{"compound": "a-Te49Ge34Se17", "method": "r2SCAN with HSE06's shift", "remark": "a learned potential made the glass", "index of refraction at 1550 nm": 3.909}
{"compound": "a-Y2O3-HfO2-Ta2O5 (molar ratio 38.3:43.8:18)", "method": "r2SCAN+rVV10", "remark": "a learned potential made the glass", "density [g/cm³]": 7.221, "Young's modulus (Y) [GPa]": 121, "average cation coordination number": 6.45, "average bond length [Å]": 2.193, "formation energy [eV atom⁻¹]": -3.65}
{"compound": "a-Se45Sb21As20In14", "method": "DFT-r2SCAN", "remark": "a learned potential made the glass", "static dielectric constant": 23.5}
{"compound": "a-SnO2-HfO2-In2O3-WO3 (molar ratio 60.3:25.4:5.8:8.5)", "method": "DFT-r2SCAN", "remark": "a learned potential made the glass", "static dielectric constant": 15.1}
{"compound": "amorphous Ag18Se50S32", "method": "r2SCAN+rVV10", "remark": "a learned potential made the glass", "density [g/cm³]": 4.583, "Young's modulus (Y) [GPa]": 21.6, "mean coordination number ⟨r⟩": 2.95, "average bond length [Å]": 2.471, "formation energy [eV atom⁻¹]": 0.0862}
{"compound": "a-Sb41Se32Ge27", "method": "r2SCAN with HSE06's shift", "remark": "a learned potential made the glass", "index of refraction at 1550 nm": 4.695}
{"compound": "a-In2O3-SnO2-ZrO2 (29.3 mol% SnO2 and 8.1 mol% ZrO2, balance In2O3)", "method": "r2SCAN with HSE06's shift", "remark": "a learned potential made the glass", "index of refraction at 633 nm": 2.121}
{"compound": "amorphous Si48Al37Zr15 oxynitride with 33% N", "method": "r2SCAN+rVV10", "remark": "a learned potential made the glass", "density [g/cm³]": 3.318, "Young's modulus (Y) [GPa]": 143, "average cation coordination number": 4.42, "average bond length [Å]": 1.834, "formation energy [eV atom⁻¹]": -2.45}
{"compound": "a-ZnO-In2O3-SnO2-MgO (molar ratio 40.9:13.6:25:20.5)", "method": "r2SCAN with HSE06's shift", "remark": "a learned potential made the glass", "index of refraction at 633 nm": 2.022}
{"compound": "a-Se56Ge27Te17", "method": "r2SCAN+rVV10", "remark": "a learned potential made the glass", "density [g/cm³]": 4.417, "Young's modulus (Y) [GPa]": 15.5, "mean coordination number ⟨r⟩": 2.55, "average bond length [Å]": 2.439, "formation energy [eV atom⁻¹]": -0.130}
{"compound": "a-HfO2-ZrO2-Lu2O3 (molar ratio 71:21.5:7.5)", "method": "DFT-r2SCAN", "remark": "a learned potential made the glass", "static dielectric constant": 19.9}
{"compound": "a-Y2O3-Ta2O5-TiO2 (molar ratio 31.2:28.8:40)", "method": "DFT-r2SCAN", "remark": "a learned potential made the glass", "static dielectric constant": 21.8}
{"compound": "a-Te63Sb23Ge9Se5", "method": "r2SCAN with HSE06's shift", "remark": "a learned potential made the glass", "index of refraction at 1550 nm": 4.767}
{"compound": "a-Ga0.41In0.32Zn0.27O1.365", "method": "DFT-r2SCAN", "remark": "a learned potential made the glass", "static dielectric constant": 13.0}
{"compound": "amorphous Si18Ge17Te65", "method": "r2SCAN+rVV10", "remark": "a learned potential made the glass", "density [g/cm³]": 4.814, "Young's modulus (Y) [GPa]": 19.4, "mean coordination number ⟨r⟩": 2.72, "average bond length [Å]": 2.588, "formation energy [eV atom⁻¹]": 0.0328}
{"compound": "a-Si0.47B0.27Al0.26O1.35N0.26", "method": "r2SCAN with HSE06's shift", "remark": "a learned potential made the glass", "calculated optical band gap Eg from the Tauc plot [eV]": 5.97, "index of refraction at 633 nm": 1.597}